We ran r2SCAN+rVV10//rev-vdW-DF2 on the surface reaction MoO₂Br₂(ads) + H(ads) → MoO₂Br(ads) + HBr(ads) on Mo(111) (remark: this method puts whole depositions too far uphill) and found that its reaction energy with each species adsorbed separately is 2.12 eV.